Calculated properties

- bare W(110) slab, reaction MoO2(acac)2 → C10H13MoO6* + H* (by C-H scission; MoO2(acac)2 = bis(acetylacetonato)dioxomolybdenum) at a full inhibitor layer of acetic acid (bound by AcOH → C2H3O2* + ½ H2; 7.4 per nm²), 1.48 nm² cell: optB88-vdW//r²SCAN+rVV10 (remark: not checked against measurements; from a constrained structure, not a true saddle; the inhibitors move aside, over an unknown barrier) transition-state energy (relative to the separated reactants) 3.12 eV, activation barrier (from the adsorbed state) 4.13 eV, shift of the transition-state energy by the inhibitor (inhibited less uninhibited surface, each at its best site) 8.30 eV
- bare Cu(111) slab, reaction [C2H4S2]H* + Ru(EtCp)2 → [C2H4S2]Ru(EtCp)* + EtCpH (Ru(EtCp)2 = bis(ethylcyclopentadienyl)ruthenium) at a full inhibitor layer of 1,2-ethanedithiol (bound by ethanedithiol → C2H5S2* + ½ H2; 6.1 per nm²), less one molecule per cell,, 1.48 nm² cell: optB88-vdW//r²SCAN+rVV10 (remark: not checked against measurements; a higher saddle may lie on the way; an unconfirmed saddle; the reference layer relaxed to a lower form) transition-state energy (relative to the separated reactants) 0.24 eV, activation barrier (from the adsorbed state) 1.29 eV